Crystal; Case; Method; Remark; Result
amorphous InZnO_x (In/Zn = 1/3); O atom (of those within 4 Å) whose 1s level changes most at an O vacancy (charge 0); r2SCAN with a full core hole; "such values missed their lab check; a learned potential made the glass; most sites may ionize in a larger cell; some sites aren't minima in HSE06; some sites include a lasting rearrangement of the glass"; "site-averaged O K-edge XANES onset energy (3 sites with 4 Zn nearest neighbors, 0.25 Mb cross-section criterion, 1 eV broadening, energy scale aligned with the measured ZnO peak) 532.00 eV; O K-edge XAS centroid (528–548 eV, 1 eV broadening, calibrated to the measured ZnO peak, averaged over 16 sites) 538.42 eV; spectral centre of mass of the O K-edge absorption (528 to 548 eV, 1 eV smearing, calibrated using the measured peak of ZnO, minimum among 16 sites) 537.89 eV; normalized first moment of the O K-edge XAS over 528–548 eV (1 eV broadening, energy axis aligned to the experimental ZnO peak, highest of 16 sites) 538.90 eV; 1-sigma spread of the intensity-weighted mean energy of the O K-edge absorption over 16 sites 0.30 eV; centroid of the O K-edge X-ray absorption spectrum from 528 to 548 eV, broadened by 1 eV, aligned to the experimental peak of ZnO and averaged over the 3 O sites coordinated by 3 In and 1 Zn 538.16 eV"
a-InGaZnO₄ at a low density of 4.75 g/cm³; "O atom (of a hydroxyl; neighbours In at 2.18 Å (which has 5 O), In at 2.20 Å (6 O); H at 0.970 Å; 0.97 Å from the defect) at interstitial H (charge +1; as a hydroxyl; nearest metals In at 2.6 Å, In at 2.6 Å, Ga at 2.8 Å, Zn at 3.4 Å and In at 3.5 Å), 1 eV broadening, energy scale calibrated to ZnO's measured peak"; r2SCAN with half a core hole; "such values missed their lab check; a learned potential made the glass"; "oxygen K-edge photoabsorption onset (defined by σ reaching 0.25 Mb) 533.37 eV; spectral centroid Ec of the oxygen K-edge absorption in the range 528 to 548 eV 539.67 eV; O K-edge XANES peak energy (peak 1 of 3) 536.2 eV; O K-edge photoabsorption peak location (no. 2 of 3) 539.9 eV; oxygen K-edge NEXAFS peak position (3rd peak out of 3) 545.2 eV"